Calculated properties

Crystal	Case	Functional	Remark	Harmonic wavenumber (intensity-weighted mean) [cm-1]
amorphous SiO2 with a surface OH density of 4.1 nm⁻²	band of the O-H stretch of hydrogen-bonded OH bonded to Si (2 modes per cell) at the reacting site before the step O-H* + O-MoOCl3* → (O)2MoOCl2* + HCl (earlier: MoOCl4 binds at O-H and loses Cl as HCl), 1.5 nm² surface cell	rev-vdW-DF2	such values missed their lab check in r2SCAN+rVV10; one small patch, and a learned potential made the glass	3453